Crystal; Space group; Functional; Remark; Total magnetic moment per atom [μB/atom]
RuNiTa2; Fm-3m, no. 225; r²SCAN; -; 0.0
HgSrSe2; Pnma, no. 62; r²SCAN+rVV10; -; 0.0
FeLaPbBaO6; P1, no. 1; r²SCAN+U; -; 0.0
MgBe2Al2C3; P-3m1; r²SCAN; -; 0.0
Ta2CaCs2O7; Fmm2, no. 42; r²SCAN; -; 0.0
PdCs2Cl4; Immm, no. 71; HSEsol; -; 0.0
Cs2PoCl6; P-3m1, no. 164; r²SCAN+rVV10; -; 0.0
Y2MnCoC2; P42/mnm; r²SCAN; -; 0.0
CdGeI4; C2/m; r²SCAN+D4; -; 0.0
P2S16; Cm; r²SCAN+D4; -; 0.0
PtBaN; Cmcm, no. 63; r²SCAN+rVV10; the magnetic order is undecided; 0.1
BaRaBr4; I41/amd, no. 141; r²SCAN+rVV10; -; 0.0
Cu2DyGe2; I4/mmm, no. 139; GGA-PBE; 4f moments left out; 0.0
BaLi4KSb3; P4/mmm, no. 123; r²SCAN+rVV10; -; 0.0
Ag2BaO2; I41/amd, no. 141; r²SCANh; -; 0.0
UBaRa2O6; Fm-3m, no. 225; r²SCAN; -; 0.0
ordered LuI1.5Cl1.5; R3, no. 146; r²SCAN+rVV10; -; 0.0
Se10I2; C2, no. 5; r²SCAN+rVV10; -; 0.0
CaIr2As2; I4/mmm; r²SCAN; -; 0.0
Au2BaSiSe4; I222, no. 23; r²SCAN+rVV10; -; 0.0
VNbO2F4; P1, no. 1; r²SCAN+rVV10; -; 0.0
KSbS3; Amm2, no. 38; r²SCAN+rVV10; -; 0.0
CaCdC2O6; R32, no. 155; r²SCAN; -; 0.0
NaVMoCl6; R3; r²SCAN+U; the magnetic order is undecided; 0.0
AlBaGeH; Cc, no. 9; HSE06; -; 0.0
TaZr2C3; C2/m, no. 12; GGA-PBE; -; 0.0
SrGdAgS3; C2/m; r²SCAN+rVV10; -; 0.0
BaCaSn; P4/nmm; r²SCAN; -; 0.0
ordered Cs0.5Rb1.5O; P-4m2, no. 115; r²SCAN; -; 0.0
ScMnO4; I41/amd, no. 141; r²SCAN+U; -; 0.0
TiCuO3; Cc, no. 9; r²SCANh; -; 0.0
Nb2Rh4ZnGa; P4/mmm; r²SCAN; -; 0.0